First-principles data

GGA-PBEsol gives the Sr5N2Se2 (110) surface (space group C2/m) (film thickness 9.2 Å) an E_vac − E_CBM of 2.84 eV.

r²SCAN gives a neutral Hf vacancy (next to 4 Se and 2 Te) in a sheet of HfSeTe (27-atom cell) (remark: doubtful) an E_vac − E_CBM of 4.64 eV.

vdW-DF gives the CaSn2S5 (010) surface (space group P-1) (film thickness 12.8 Å) an E_vac − E_CBM of 5.11 eV.

r²SCAN gives the Cs2KIrH6 (110) surface (space group Fm-3m) (film thickness 6.2 Å) an E_vac − E_CBM of 0.97 eV.